Computed values

intermetallic VMn3Ir4 [Pmmm] by DFT-r2SCAN -> V 3d PDOS at EF (states/eV/V atom) 0.89, Mn 3d PDOS at EF (states/eV/Mn atom) 0.32, Ir 5d PDOS at EF (states/eV/Ir atom) 0.49
Ca3O18Sc2Se6 [R-3c] by DFT-r2SCAN -> average Bader volume of Ca 12.3 Å3, average Bader volume of Sc 8.3 Å3, average Bader volume of Se 16.2 Å3, average Bader volume of O 15.2 Å3